When KCaCoH6 (#216) is calculated with GGA-PBEsol, the Poisson's ratio from the Hill-averaged bulk and shear moduli is 0.279, the longitudinal wave velocity of the polycrystalline aggregate is 5.279 km/s, the vt (polycrystal) is 2.922 km/s and the Debye temperature ΘD from the average sound velocity is 440.8 K.
When TiMoCN (#25) is calculated with GGA-PBEsol, the Poisson's ratio from the Hill-averaged bulk and shear moduli is 0.248, the longitudinal wave velocity of the polycrystalline aggregate is 8.828 km/s, the vt (polycrystal) is 5.107 km/s and the Debye temperature ΘD from the average sound velocity is 784.2 K.